With PBEsol, we obtain for r-TiO2 (rutile phase) (single-domain (001) film, 50% of the misfit to RuO2 accommodated elastically, P42/mnm structure, referred to ideal rutile axes a ≤ b, 0 K, constant-strain conditions) (remark: the same calculation in r2SCAN+rVV10 missed its lab check; undoped rutile TiO2 comes out much too soft) a secant permittivity along the film normal between ±1 MV/cm of 340, a field-induced polarization perpendicular to the film at 1 MV/cm of 30.05 μC/cm2 and a stored energy density at an out-of-plane field of 1 MV/cm of 11.95 J/cm³.